{"formula": "Ta2Nb4HgSn", "sg": "Pm", "xc": "SevenNet-l3i5 (machine-learned potential)", "shear modulus (Hill average) [GPa]": 38.84, "Young's modulus (Hill average) [GPa]": 108.4, "highest zone-centre vibration of the computed cell [cm⁻¹]": 194.0, "energy of mixing from Nb6HgSn and Ta6HgSn in the Pm-3 structure [meV/atom]": -4.857, "Poisson's ratio (Hill average)": 0.395, "longitudinal speed of sound in a polycrystal [km/s]": 4.405}
{"formula": "Zn5S4Se", "sg": "R3m, No. 160", "xc": "PET-OMat-S (machine-learned potential)", "shear modulus (Hill average) [GPa]": 32.48, "Young's modulus (Hill average) [GPa]": 83.75, "elastic constant C11 [GPa]": 118.1, "elastic constant C12 [GPa]": 44.22, "elastic constant C13 [GPa]": 36.31, "elastic constant C33 [GPa]": 126.6}
{"formula": "In5AlAs2P4", "sg": "Pmm2, No. 25", "xc": "PBEsol", "shear modulus (Hill average) [GPa]": 32.44, "Young's modulus (Hill average) [GPa]": 83.57, "highest zone-centre vibration of the computed cell [cm⁻¹]": 408.6, "energy of mixing from In5AlP6 and In5AlAs6 in the Pmm2 structure [meV/atom]": 2.153, "Poisson's ratio (Hill average)": 0.288, "Vickers hardness (empirical estimate) [GPa]": 4.898}
{"formula": "Zn3CdP8", "sg": "C222", "xc": "PET-OMAD-S (machine-learned potential)", "shear modulus (Hill average) [GPa]": 33.01, "Young's modulus (Hill average) [GPa]": 83.16, "highest zone-centre vibration of the computed cell [cm⁻¹]": 458.8, "energy of mixing from CdP2 and ZnP2 in the I4122 structure [meV/atom]": 4.385, "Poisson's ratio (Hill average)": 0.260, "longitudinal speed of sound in a polycrystal [km/s]": 4.996}
{"formula": "AlGaS3 (aluminum gallium sulfide)", "sg": "R3c, No. 161", "xc": "PET-OMAD-S (machine-learned potential)", "shear modulus (Hill average) [GPa]": 41.44, "Young's modulus (Hill average) [GPa]": 108.6, "elastic constant C11 [GPa]": 164.4, "elastic constant C12 [GPa]": 73.11, "elastic constant C13 [GPa]": 56.92, "elastic constant C33 [GPa]": 160.2}
{"formula": "Cd2HgS3 (cadmium mercury sulfide)", "sg": "P3m1, No. 156", "xc": "Stillinger-Weber (force field)", "shear modulus (Hill average) [GPa]": 34.89, "Young's modulus (Hill average) [GPa]": 88.46, "elastic constant C11 [GPa]": 113.5, "elastic constant C12 [GPa]": 39.51, "elastic constant C13 [GPa]": 36.88, "elastic constant C33 [GPa]": 117.8}
{"formula": "In3GaSe4 (indium gallium selenide)", "sg": "Pm, No. 6", "xc": "PET-OMat-S+D3(BJ) (machine-learned potential)", "shear modulus (Hill average) [GPa]": 15.67, "Young's modulus (Hill average) [GPa]": 39.54}
{"formula": "Cd4Te3Se", "sg": "P-43m, No. 215", "xc": "bond-order (force field)", "shear modulus (Hill average) [GPa]": 17.70, "Young's modulus (Hill average) [GPa]": 46.35, "highest zone-centre vibration of the computed cell [cm⁻¹]": 204.4, "energy of mixing from CdTe and CdSe in the F-43m structure [meV/atom]": 9.449, "Poisson's ratio (Hill average)": 0.309, "longitudinal speed of sound in a polycrystal [km/s]": 3.308}
{"formula": "Rb2TaNbO6 (rubidium tantalum niobium oxide)", "sg": "I4mm, No. 107", "xc": "SevenNet-l3i5+D3(BJ) (machine-learned potential)", "shear modulus (Hill average) [GPa]": 30.15, "Young's modulus (Hill average) [GPa]": 77.64, "highest zone-centre vibration of the computed cell [cm⁻¹]": 900.6, "energy of mixing from RbNbO3 and RbTaO3 in the P4mm structure [meV/atom]": -0.426, "Poisson's ratio (Hill average)": 0.288, "longitudinal speed of sound in a polycrystal [km/s]": 4.334}
{"formula": "GeLu2TiO6", "sg": "R3, No. 146", "xc": "MACE-MPA-0 (machine-learned potential)", "shear modulus (Hill average) [GPa]": 49.24, "Young's modulus (Hill average) [GPa]": 131.7, "elastic constant C11 [GPa]": 196.4, "elastic constant C12 [GPa]": 112.2, "elastic constant C13 [GPa]": 103.7, "elastic constant C33 [GPa]": 183.7}
{"formula": "CuAu-ordered InGaSb2", "sg": "P-4m2, No. 115", "xc": "PBE+D3(BJ)", "remark": "doubtful: the k-mesh, or the interpolation on it, may be too coarse", "shear modulus (Hill average) [GPa]": 18.91, "Young's modulus (Hill average) [GPa]": 49.75, "Poisson's ratio (Hill average)": 0.315, "longitudinal speed of sound in a polycrystal [km/s]": 3.574, "transverse speed of sound in a polycrystal [km/s]": 1.857, "elastic Debye temperature [K]": 194.1}
{"formula": "SiCO4", "sg": "C222_1, No. 20", "xc": "MACE-MPA-0 (machine-learned potential)", "shear modulus (Hill average) [GPa]": 61.80, "Young's modulus (Hill average) [GPa]": 134.0, "highest zone-centre vibration of the computed cell [cm⁻¹]": 1184, "energy of mixing from SiO2 and CO2 in the P41212 structure [meV/atom]": 29.31, "Poisson's ratio (Hill average)": 0.084, "longitudinal speed of sound in a polycrystal [km/s]": 7.084}
{"formula": "CoAg2Cu", "sg": "Ama2", "xc": "EAM (force field)", "shear modulus (Hill average) [GPa]": 33.62, "Young's modulus (Hill average) [GPa]": 92.55}
{"formula": "intermetallic ZrNb2Ga9", "sg": "C2/m, No. 12", "xc": "PET-OMat-S (machine-learned potential)", "shear modulus (Hill average) [GPa]": 75.52, "Young's modulus (Hill average) [GPa]": 185.1, "highest zone-centre vibration of the computed cell [cm⁻¹]": 266.9}
{"formula": "AlGa3SbAs3", "sg": "R3m, No. 160", "xc": "MACE-MPA-0+D3(BJ) (machine-learned potential)", "shear modulus (Hill average) [GPa]": 30.56, "Young's modulus (Hill average) [GPa]": 79.55, "highest zone-centre vibration of the computed cell [cm⁻¹]": 331.7, "energy of mixing from Al4SbAs3 and Ga4SbAs3 in the P-43m structure [meV/atom]": -2.156, "Poisson's ratio (Hill average)": 0.301, "Vickers hardness (empirical estimate) [GPa]": 4.615}
{"formula": "HfGeN2O", "sg": "Cc, No. 9", "xc": "PBE", "shear modulus (Hill average) [GPa]": 32.65, "Young's modulus (Hill average) [GPa]": 87.45, "Poisson's ratio (Hill average)": 0.339, "longitudinal speed of sound in a polycrystal [km/s]": 4.892, "transverse speed of sound in a polycrystal [km/s]": 2.412}
{"formula": "AlIn3BP5", "sg": "Cm", "xc": "SevenNet-0 (machine-learned potential)", "shear modulus (Hill average) [GPa]": 26.01, "Young's modulus (Hill average) [GPa]": 69.56, "highest zone-centre vibration of the computed cell [cm⁻¹]": 567.7, "Poisson's ratio (Hill average)": 0.337, "Vickers hardness (empirical estimate) [GPa]": 3.928, "longitudinal speed of sound in a polycrystal [km/s]": 5.056}
{"formula": "In6N5P", "sg": "P3m1, No. 156", "xc": "PET-OMat-S (machine-learned potential)", "shear modulus (Hill average) [GPa]": 42.22, "Young's modulus (Hill average) [GPa]": 111.4, "elastic constant C11 [GPa]": 160.2, "elastic constant C12 [GPa]": 76.64, "elastic constant C13 [GPa]": 66.46, "elastic constant C33 [GPa]": 183.4}
{"formula": "Al5P4As", "sg": "Imm2, No. 44", "xc": "PET-OMAD-S (machine-learned potential)", "shear modulus (Hill average) [GPa]": 41.01, "Young's modulus (Hill average) [GPa]": 105.0, "Poisson's ratio (Hill average)": 0.280, "Vickers hardness (empirical estimate) [GPa]": 6.193, "longitudinal speed of sound in a polycrystal [km/s]": 7.115, "transverse speed of sound in a polycrystal [km/s]": 3.934}
{"formula": "ZrTiSi2 (zirconium titanium silicide)", "sg": "Pmc2_1, No. 26", "xc": "SevenNet-l3i5 (machine-learned potential)", "shear modulus (Hill average) [GPa]": 75.99, "Young's modulus (Hill average) [GPa]": 193.7}
{"formula": "Ga2PAs", "sg": "Pmn21", "xc": "PET-OMAD-S (machine-learned potential)", "shear modulus (Hill average) [GPa]": 40.49, "Young's modulus (Hill average) [GPa]": 101.8, "Poisson's ratio (Hill average)": 0.257, "Vickers hardness (empirical estimate) [GPa]": 6.114, "longitudinal speed of sound in a polycrystal [km/s]": 5.093, "transverse speed of sound in a polycrystal [km/s]": 2.913}
{"formula": "Na6ZnSe2S2", "sg": "Cmc2_1, No. 36", "xc": "PET-OMat-S (machine-learned potential)", "shear modulus (Hill average) [GPa]": 12.06, "Young's modulus (Hill average) [GPa]": 31.59, "highest zone-centre vibration of the computed cell [cm⁻¹]": 278.7, "energy of mixing from Na6ZnSe4 and Na6ZnS4 in the P63mc structure [meV/atom]": 1.677, "Poisson's ratio (Hill average)": 0.310, "longitudinal speed of sound in a polycrystal [km/s]": 4.000}
{"formula": "Sn3Si2Ge", "sg": "I-4m2", "xc": "PET-OMAD-S (machine-learned potential)", "shear modulus (Hill average) [GPa]": 25.34, "Young's modulus (Hill average) [GPa]": 66.02, "elastic constant C11 [GPa]": 91.96, "elastic constant C12 [GPa]": 31.32, "elastic constant C13 [GPa]": 43.74, "elastic constant C33 [GPa]": 81.06}
{"formula": "In2Ga4AsSb5", "sg": "Pm, No. 6", "xc": "PET-MAD-S 1.6 (machine-learned potential)", "shear modulus (Hill average) [GPa]": 25.90, "Young's modulus (Hill average) [GPa]": 65.71, "Poisson's ratio (Hill average)": 0.269, "Vickers hardness (empirical estimate) [GPa]": 3.911}